{"compound": "Al(CH3CH(CH2)CH3)(acac) adsorbed on Al-terminated RuAl(100)", "system": "acac: acetylacetonate", "method": "rev-vdW-DF2", "q_ads (Bader) [e]": -1.21, "ΔΦ (after minus before adsorption) at one adsorbate per 1.61 nm² [eV]": -0.03, "highest harmonic wavenumber of the adsorbate [cm^-1]": 3048}
{"compound": "Si(100)-(2×1), with one OH and one H on each dimer, and every OH on the same side of the row", "system": "reaction O-[C3H9Si]* + Ru(EtCp)2 → O-Ru(EtCp)* + [C3H9Si]EtCp (Ru(EtCp)2 = bis(ethylcyclopentadienyl)ruthenium) at a full inhibitor layer of (dimethylamino)trimethylsilane (bound by SiMe3(NMe2) + H* → SiC3H9* + C2H7N; 3.4 per nm²), 1.18 nm² cell, gas at 10 Pa", "method": "transition-state theory on ωB97M-V//r2SCAN+rVV10", "remark": "not checked against measurements; crowded by its periodic images; from a constrained structure, not a true saddle; with estimated vibrations", "Arrhenius activation energy at 250 °C, relative to the adsorbed state [eV]": 6.77, "common logarithm of the forward reaction rate coefficient (per second, from the adsorbed state) at 250 °C": -54.1}